Within r²SCAN, Be4 Os1 Si1 [F$\bar{4}$3m] is found to have a field gradient Vzz (Os) of 0.00 ×10²¹ V/m², a field gradient Vzz (Be) of -0.16 ×10²¹ V/m², a field gradient's asymmetry (Be) of 0.00, a quadrupole coupling size (Be) of 0.209 MHz, a highest NQR line (Be) of 0.105 MHz and a field gradient Vzz (Si) of 0.00 ×10²¹ V/m².
Ba1 Ca1 Mn1 Se3 [Cmcm] was studied in r2SCAN+rVV10, where its nearest neighbours (Mn–Se) equals 2.48 Å, its nearest neighbours (Ca–Se) equals 2.90 Å and its nearest neighbours (Ba–Se) equals 3.31 Å.
Within r2SCAN+rVV10, C$_{8}$H$_{20}$I$_{4}$N$_{2}$Pb [P2$_{1}$/c] is found to have a nearest neighbours (N–H) of 1.03 Å, a nearest neighbours (H–C) of 1.09 Å, a nearest neighbours (H–I) of 2.55 Å and a nearest neighbours (Pb–I) of 3.20 Å.
Ca2PdAu3Zn4 [P-4m2] was studied in r²SCAN, where its shear modulus equals 15.9 GPa, its Young's modulus equals 44.9 GPa, its Poisson ratio equals 0.41, its density equals 8.92 g/cm³, its hydrostatic bulk modulus equals 78.3 GPa and its universal anisotropy index equals 1.9.